Computed values

Q: What does PBE0@PBE give for a BaMg₂P₂(112̄0) slab [P3̄m1] (13.2 Å film)?
A: The conduction band minimum below the vacuum level is 2.10 eV.